When NiCuSb2 (P-3m1) (-2% biaxial strain in the (11-20) plane) is calculated with HSE06 (remark: without LO-TO splitting), the highest optical phonon frequency at Γ is 247 cm^-1.
We ran MS0 on HfCu6Ga (P4/mmm) (on the lattice of HfRh6Ga) and found that its density of electronic states g(E) within roughly 0.2 eV on either side of the Fermi level is 0.586 states/eV per atom.
When AgAl2S3I (Cm) is calculated with PET-MAD-S 1.6 (machine-learned potential), the G_H is 18.88 GPa, the aggregate Young's modulus Y (VRH) is 48.94 GPa, the Poisson's ratio ν_H in the Hill approximation is 0.296, the longitudinal acoustic velocity (polycrystalline average) is 4.188 km/s, the S-wave velocity of the polycrystalline material is 2.254 km/s and the elastic Debye temperature θ_D is 257.7 K.
When Ti3Ru5 (P-6m2) is calculated with rev-vdW-DF2 (remark: doubtful: it includes the strain energy of another functional's geometry), the formation enthalpy is -0.13 eV atom⁻¹.